First-principles data

| Crystal | Case | Method | Remark | Result |
|---|---|---|---|---|
| amorphous gallium zinc oxide with an atomic Ga:Zn ratio of 2:1 | O atom (bonded to 2 Ga and 1 Zn at 1.81 to 1.98 Å), defect-free, quenched sample 4 | LAK on r²SCAN geometries | such values missed their lab check; a learned potential made the glass | ¹⁷O quadrupolar coupling constant C_Q 4.75 MHz |
| amorphous indium zinc oxide with an atomic In:Zn ratio of 2:1 | O atom (bonded to 4 In; 3.98 Å from the defect) at interstitial H (charge -1; as a hydroxyl; nearest metals Zn at 2.4 Å, In at 2.6 Å, In at 2.7 Å, Zn at 2.8 Å and In at 2.9 Å) | HSE06 on r²SCAN geometries | such values missed their lab check; a learned potential made the glass; it may ionize in a larger cell; metals trap two of the electrons, and in HSE06 such forms are almost never as stable as charge +1; includes a lasting rearrangement of the glass | ¹⁷O quadrupolar coupling constant C_Q 2.34 MHz |
| amorphous In-Ga-Zn oxide (In:Ga:Zn = 1:1:2) | O atom (bonded to 1 In, 1 Ga and 2 Zn; 2.49 Å from the defect) at interstitial H (charge -1; as H on metal; nearest metals Ga at 1.7 Å, Zn at 1.8 Å, Zn at 2.3 Å, Ga at 2.4 Å and Ga at 3.5 Å) | LAK on r²SCAN geometries | such values missed their lab check; a learned potential made the glass; usually not the lowest form at this charge; the sign means little, as η is near 1 | ¹⁷O quadrupolar coupling constant C_Q 2.08 MHz |
| amorphous In-Ga-Zn oxide (In:Ga:Zn = 2:1:3) | O atom (bonded to 4 Zn; 3.95 Å from the defect) at interstitial H (charge +1; as a hydroxyl; nearest metals Zn at 2.4 Å, In at 2.7 Å, In at 2.7 Å, Zn at 2.9 Å and Zn at 3.0 Å) | LAK on r²SCAN geometries | such values missed their lab check; a learned potential made the glass | ¹⁷O quadrupolar coupling constant C_Q 1.61 MHz |
| amorphous gallium zinc oxide with an atomic Ga:Zn ratio of 1:2 | O atom (bonded to 1 Ga and 3 Zn; 3.99 Å from the defect) at interstitial H (charge -1; as H on metal; nearest metals Zn at 1.7 Å, Ga at 1.7 Å, Zn at 2.7 Å, Zn at 3.0 Å and Zn at 3.1 Å) | HSE06 on r²SCAN geometries | such values missed their lab check; a learned potential made the glass; usually not the lowest form at this charge | ¹⁷O quadrupolar coupling constant C_Q 3.24 MHz |
| a-In–Ga–Zn–O with cation ratio In:Ga:Zn = 1:2:1 | O atom (bonded to 1 In, 1 Ga and 1 Zn; 3.44 Å from the defect) at an O vacancy (charge 0; the missing O was bonded to 1 In and 2 Zn; nearest metals Zn at 1.6 Å, In at 1.6 Å, Zn at 1.9 Å, Ga at 3.4 Å and Ga at 3.6 Å) | DFT-r2SCAN | such values missed their lab check; a learned potential made the glass; the sign means little, as η is near 1 | ¹⁷O quadrupolar coupling constant C_Q 3.94 MHz; EFG tensor asymmetry 0.95 |
| amorphous In-Ga oxide (In:Ga = 1:2) | O atom (bonded to 2 In and 1 Ga; 2.86 Å from the defect) at interstitial H (charge -1; as H on metal; nearest metals Ga at 1.7 Å, In at 1.9 Å, In at 2.4 Å, Ga at 2.9 Å and Ga at 3.4 Å) | DFT-r2SCAN | such values missed their lab check; a learned potential made the glass; usually not the lowest form at this charge | ¹⁷O quadrupolar coupling constant C_Q 4.96 MHz; EFG tensor asymmetry 0.35 |
| Ga2O3 with an amorphous structure | O atom (bonded to 3 Ga at 1.87 to 1.90 Å), defect-free, quenched sample 7 | LAK on r²SCAN geometries | such values missed their lab check; a learned potential made the glass | ¹⁷O quadrupolar coupling constant C_Q 6.16 MHz |
| InGaZnO4 with an amorphous structure | O atom (bonded to 1 In and 2 Zn; 3.70 Å from the defect) at an O vacancy holding one H (charge -1; as H on metal; the missing O was bonded to 2 In, 1 Ga and 1 Zn; nearest metals In at 1.8 Å, Zn at 1.9 Å, Ga at 2.3 Å, In at 2.6 Å and Zn at 3.0 Å) | LAK on r²SCAN geometries | such values missed their lab check; a learned potential made the glass; it may ionize in a larger cell; metals trap two of the electrons, and in HSE06 such forms are almost never as stable as charge +1 | ¹⁷O quadrupolar coupling constant C_Q 2.42 MHz |
| a-In–Ga–Zn–O with cation ratio In:Ga:Zn = 3:1:2 | O atom (bonded to 4 In; 2.55 Å from the defect) at interstitial H (charge -1; as H on metal; nearest metals Zn at 1.7 Å, In at 1.9 Å, In at 2.2 Å, In at 2.8 Å and In at 3.2 Å) | LAK on r²SCAN geometries | such values missed their lab check; a learned potential made the glass; usually not the lowest form at this charge; the sign means little, as η is near 1 | ¹⁷O quadrupolar coupling constant C_Q 1.12 MHz |
| a-In–Ga–Zn–O with cation ratio In:Ga:Zn = 3:1:1 | O atom (neighbours In at 2.20 Å (which has 6 O), In at 2.22 Å (6 O), In at 2.23 Å (5 O), In at 2.28 Å (5 O); 2.51 Å from the defect) at interstitial H (charge -1; as H on metal; nearest metals In at 1.9 Å, In at 1.9 Å, Ga at 3.2 Å, Ga at 3.3 Å and Ga at 3.3 Å) | HSE06 on r²SCAN geometries | such values missed their lab check; a learned potential made the glass; usually not the lowest form at this charge | ¹⁷O quadrupolar coupling constant C_Q 2.09 MHz; EFG tensor asymmetry 0.59 |
| a-In–Ga–Zn–O with cation ratio In:Ga:Zn = 10:1:1 | O atom (neighbours In at 2.16 Å (which has 5 O), In at 2.18 Å (5 O), Zn at 2.22 Å (5 O), In at 2.29 Å (6 O); 2.15 Å from the defect) at an O vacancy (charge +2; the missing O was bonded to 2 In and 1 Zn; nearest metals Zn at 1.7 Å, In at 2.5 Å, In at 2.6 Å, In at 3.4 Å and In at 3.5 Å) | LAK on r²SCAN geometries | such values missed their lab check; a learned potential made the glass | ¹⁷O quadrupolar coupling constant C_Q -2.80 MHz; EFG tensor asymmetry 0.55 |
| amorphous indium gallium oxide with an atomic In:Ga ratio of 1:1 | O atom (bonded to 3 In and 1 Ga; 2.80 Å from the defect) at an O vacancy holding one H (charge -1; as H on metal; the missing O was bonded to 3 In and 1 Ga; nearest metals Ga at 1.5 Å, In at 2.4 Å, In at 2.4 Å, In at 2.5 Å and Ga at 3.6 Å) | HSE06 on r²SCAN geometries | such values missed their lab check; a learned potential made the glass; it may ionize in a larger cell; metals trap two of the electrons, and in HSE06 such forms are almost never as stable as charge +1 | ¹⁷O quadrupolar coupling constant C_Q -2.08 MHz |
| a-In–Ga–Zn–O with cation ratio In:Ga:Zn = 3:2:1 | O atom (bonded to 2 In and 2 Ga; 3.50 Å from the defect) at interstitial H (charge -1; as H on metal; nearest metals In at 1.8 Å, In at 1.9 Å, Zn at 3.0 Å, In at 3.2 Å and Ga at 3.2 Å) | LAK on r²SCAN geometries | such values missed their lab check; a learned potential made the glass; usually not the lowest form at this charge; includes a lasting rearrangement of the glass | ¹⁷O quadrupolar coupling constant C_Q 4.80 MHz |
| amorphous In-Ga-Zn oxide (In:Ga:Zn = 5:1:6) | O atom (bonded to 3 In and 1 Zn at 2.03 to 2.35 Å), defect-free, quenched sample 7 | r²SCAN with semicore states | such values missed their lab check; a learned potential made the glass | ¹⁷O quadrupolar coupling constant C_Q -3.28 MHz |
| amorphous In2O3 | O atom (bonded to 4 In; 3.03 Å from the defect) at interstitial H (charge -1; as a hydroxyl; nearest metals In at 2.5 Å, In at 2.7 Å, In at 2.8 Å, In at 2.9 Å and In at 2.9 Å) | DFT-r2SCAN | such values missed their lab check; a learned potential made the glass; it may ionize in a larger cell; metals trap two of the electrons, and in HSE06 such forms are almost never as stable as charge +1; includes a lasting rearrangement of the glass | ¹⁷O quadrupolar coupling constant C_Q 1.40 MHz; EFG tensor asymmetry 0.52 |
| amorphous indium gallium oxide with an atomic In:Ga ratio of 3:1 | O atom (bonded to 1 In and 2 Ga; 2.88 Å from the defect) at an O vacancy holding one H (charge +1; as H on metal; the missing O was bonded to 3 In and 1 Ga; nearest metals Ga at 1.8 Å, In at 2.2 Å, In at 2.3 Å, In at 2.8 Å and Ga at 3.4 Å) | DFT-r2SCAN | such values missed their lab check; a learned potential made the glass | ¹⁷O quadrupolar coupling constant C_Q 4.88 MHz; EFG tensor asymmetry 0.73 |
| amorphous gallium zinc oxide with an atomic Ga:Zn ratio of 1:1 | O atom (neighbours Ga at 1.80 Å (which has 4 O), Zn at 1.88 Å (3 O), Zn at 1.93 Å (4 O); 2.96 Å from the defect) at an O vacancy holding one H (charge +1; as H on metal; the missing O was bonded to 2 Ga and 1 Zn; nearest metals Zn at 1.9 Å, Ga at 2.0 Å, Ga at 3.1 Å, Zn at 3.3 Å and Zn at 3.5 Å) | DFT-r2SCAN | such values missed their lab check; a learned potential made the glass | ¹⁷O quadrupolar coupling constant C_Q 4.38 MHz; EFG tensor asymmetry 0.34 |
| a-In–Ga–Zn–O with cation ratio In:Ga:Zn = 2:3:1 | O atom (bonded to 3 In and 1 Zn; 3.09 Å from the defect) at an O vacancy holding two H (charge +2; as one H on metal and a hydroxyl; the missing O was bonded to 1 In and 2 Ga; nearest metals Ga at 1.9 Å, In at 2.1 Å, Ga at 2.5 Å, In at 3.1 Å and Ga at 3.5 Å) | DFT-r2SCAN | such values missed their lab check; a learned potential made the glass; the sign means little, as η is near 1 | ¹⁷O quadrupolar coupling constant C_Q -1.55 MHz; EFG tensor asymmetry 0.94 |
| amorphous In-Ga oxide (In:Ga = 1:5) | O atom (bonded to 3 Ga; 2.71 Å from the defect) at interstitial H (charge +1; as a hydroxyl; nearest metals Ga at 2.4 Å, Ga at 2.6 Å, Ga at 2.7 Å, In at 2.8 Å and In at 2.9 Å) | LAK on r²SCAN geometries | such values missed their lab check; a learned potential made the glass | ¹⁷O quadrupolar coupling constant C_Q 4.45 MHz |
| a-In–Ga–Zn–O with cation ratio In:Ga:Zn = 2:1:2 | O atom (bonded to 2 Ga and 1 Zn; 2.67 Å from the defect) at an O vacancy (charge 0; the missing O was bonded to 1 In, 1 Ga and 1 Zn; nearest metals Ga at 1.6 Å, In at 1.6 Å, Zn at 2.0 Å, In at 3.3 Å and Zn at 3.4 Å) | DFT-r2SCAN | such values missed their lab check; a learned potential made the glass | ¹⁷O quadrupolar coupling constant C_Q 4.38 MHz; EFG tensor asymmetry 0.46 |
| amorphous gallium zinc oxide with an atomic Ga:Zn ratio of 1:5 | O atom (bonded to 4 Zn; 3.72 Å from the defect) (the lower in coupling of 2 such) at an O vacancy (charge +2; the missing O was bonded to 2 Ga and 1 Zn; nearest metals Ga at 2.1 Å, Zn at 2.6 Å, Zn at 3.0 Å, Ga at 3.3 Å and Zn at 3.4 Å) | LAK on r²SCAN geometries | such values missed their lab check; a learned potential made the glass; the sign means little, as η is near 1 | ¹⁷O quadrupolar coupling constant C_Q 1.86 MHz |
| amorphous indium gallium oxide with an atomic In:Ga ratio of 2:1 | O atom (bonded to 3 In; 3.72 Å from the defect) at an O vacancy (charge +2; the missing O was bonded to 2 In and 2 Ga; nearest metals Ga at 2.3 Å, Ga at 2.3 Å, In at 2.4 Å, In at 2.4 Å and In at 3.6 Å) | HSE06 on r²SCAN geometries | such values missed their lab check; a learned potential made the glass | ¹⁷O quadrupolar coupling constant C_Q 5.17 MHz |
| a-In–Ga–Zn–O with cation ratio In:Ga:Zn = 1:3:6 | O atom (bonded to 1 Ga and 3 Zn; 3.86 Å from the defect) at interstitial H (charge -1; as H on metal; nearest metals Zn at 1.6 Å, Zn at 1.8 Å, Ga at 2.5 Å, Zn at 3.1 Å and Zn at 3.3 Å) | HSE06 on r²SCAN geometries | such values missed their lab check; a learned potential made the glass; usually not the lowest form at this charge | ¹⁷O quadrupolar coupling constant C_Q -1.95 MHz |
| amorphous indium zinc oxide with an atomic In:Zn ratio of 5:1 | O atom (bonded to 3 In and 1 Zn at 1.92 to 2.44 Å), defect-free, quenched sample 7 | LAK on r²SCAN geometries | such values missed their lab check; a learned potential made the glass | ¹⁷O quadrupolar coupling constant C_Q 2.68 MHz |
| amorphous indium zinc oxide with an atomic In:Zn ratio of 1:5 | O atom (bonded to 4 Zn; 3.89 Å from the defect) at an O vacancy (charge 0; the missing O was bonded to 2 In and 2 Zn; nearest metals Zn at 1.7 Å, In at 1.9 Å, In at 2.3 Å, Zn at 2.3 Å and Zn at 2.9 Å) | DFT-r2SCAN | such values missed their lab check; a learned potential made the glass; it may ionize in a larger cell | ¹⁷O quadrupolar coupling constant C_Q -2.04 MHz; EFG tensor asymmetry 0.77 |
| amorphous gallium zinc oxide with an atomic Ga:Zn ratio of 5:1 | O atom (bonded to 2 Ga and 1 Zn; 2.85 Å from the defect) at an O vacancy (charge +2; the missing O was bonded to 3 Ga; nearest metals Ga at 2.2 Å, Ga at 2.5 Å, Ga at 2.6 Å, Ga at 3.1 Å and Zn at 3.1 Å) | DFT-r2SCAN | such values missed their lab check; a learned potential made the glass | ¹⁷O quadrupolar coupling constant C_Q 5.18 MHz; EFG tensor asymmetry 0.57 |
| a-In–Ga–Zn–O with cation ratio In:Ga:Zn = 1:1:4 | O atom (bonded to 1 Ga and 2 Zn; 3.66 Å from the defect) at interstitial H (charge -1; as a hydroxyl; nearest metals Zn at 2.5 Å, Zn at 2.5 Å, In at 2.7 Å, Zn at 2.7 Å and Zn at 2.8 Å) | LAK on r²SCAN geometries | such values missed their lab check; a learned potential made the glass; metals trap two of the electrons, and in HSE06 such forms are almost never as stable as charge +1; includes a lasting rearrangement of the glass | ¹⁷O quadrupolar coupling constant C_Q 3.57 MHz |
| amorphous In-Zn oxide (In:Zn = 1:3) | O atom (bonded to 2 In and 2 Zn at 2.10 to 2.20 Å), defect-free, quenched sample 5 | r²SCAN with semicore states | such values missed their lab check; a learned potential made the glass | ¹⁷O quadrupolar coupling constant C_Q 3.28 MHz |
| amorphous indium zinc oxide with an atomic In:Zn ratio of 1:1 | O atom (bonded to 2 In and 2 Zn; 3.40 Å from the defect) at an O vacancy (charge 0; the missing O was bonded to 1 In and 3 Zn; nearest metals In at 1.5 Å, Zn at 1.9 Å, Zn at 2.2 Å, Zn at 2.9 Å and Zn at 3.3 Å) | LAK on r²SCAN geometries | such values missed their lab check; a learned potential made the glass | ¹⁷O quadrupolar coupling constant C_Q 2.23 MHz |
| amorphous In-Ga-Zn oxide (In:Ga:Zn = 1:3:2) | O atom (bonded to 2 Ga and 1 Zn; 2.62 Å from the defect) at an O vacancy with one H 3.9 Å away (charge -1; as H on metal; the missing O was bonded to 2 Ga and 1 Zn; the metals nearest to the vacant site are Zn at 1.2 Å, Ga at 1.8 Å, Ga at 2.2 Å, Zn at 3.1 Å and Zn at 3.6 Å) | HSE06 on r²SCAN geometries | such values missed their lab check; a learned potential made the glass; metals trap two of the electrons, and in HSE06 such forms are almost never as stable as charge +1; includes a lasting rearrangement of the glass | ¹⁷O quadrupolar coupling constant C_Q 3.23 MHz |
| amorphous indium zinc oxide with an atomic In:Zn ratio of 1:2 | O atom (bonded to 2 In and 2 Zn; 3.29 Å from the defect) at an O vacancy with one H 2.6 Å away (charge -1; as H on metal; the missing O was bonded to 2 In and 1 Zn; the metals nearest to the vacant site are Zn at 1.7 Å, In at 1.7 Å, In at 1.9 Å, In at 3.2 Å and Zn at 3.7 Å) | DFT-r2SCAN | such values missed their lab check; a learned potential made the glass; metals trap two of the electrons, and in HSE06 such forms are almost never as stable as charge +1 | ¹⁷O quadrupolar coupling constant C_Q 1.25 MHz; EFG tensor asymmetry 0.79 |